{"compound": "h-BN", "space_group": "P63/mmc", "system": "Al on B's site next to Si on B's site, at the measured lattice, charge 0, spin 1/2, about C1 symmetry, nucleus: Al with 4 N at 1.75 to 2.07 Å, part of the defect, 2.78 Å from the atom with the most spin", "method": "HSE06 hybrid DFT", "e²qQ/h of ²⁷Al [MHz]": 18.2, "EFG asymmetry parameter η": 0.10, "Voronoi spin population of the atom [electrons]": 0.002, "d-orbital spin population in the atom's PAW sphere [electrons]": 0.001}